Compound	Symmetry	Case	Functional	Remark	Result	measured
hafnium zirconium niobium oxide (HfZr$_2$NbO$_8$)	P-4m2, No. 115	+3% (110) biaxial strain, out-of-plane dimension fixed	PET-OMat-S (machine-learned potential)	-	strain energy 22.34 meV/atom; half-trace of the in-plane stress tensor (compression negative) 9.632 GPa	-
copper aluminum iodide (CuAlI$_4$)	-	atomically thin sheet, isotropic in-plane strain of +1%	HSE03	-	computed band-gap energy 1.43 eV	-
B2 CoAl	Pm-3m, No. 221	-	PW91	-	formation energy from the elements -0.63 eV atom⁻¹	formation enthalpy = -26 kcal/mol (298 K)
Ru$_3$CoAl$_6$ intermetallic	P3m1, No. 156	uniaxial strain ε = +0.5% along [1-100]	SevenNet-l3i5 (machine-learned potential)	-	V/N 15.2 Å³/atom	-
Sc4InN5	R-3m	-	SevenNet-l3i5+D3(BJ) (machine-learned potential)	-	V/N 11.5 Å³/atom	-
SiC$_7$	P-43m, No. 215	-	DFT-r2SCAN	-	computed E$_g$ (direct) 3.208 eV	-
gallium aluminum arsenide (Ga$_3$Al$_4$As$_7$)	R3m, No. 160	R3m ordered phase, 29% dissimilar pairs	PET-OMAD-S+D3(BJ) (machine-learned potential)	-	formation energy from the elements -0.32 eV atom⁻¹	-
Li3LaBi2	P-3m1	-	PET-OMat-S (machine-learned potential)	without LO-TO splitting	highest-frequency Γ mode without LO–TO splitting 338 cm-1	-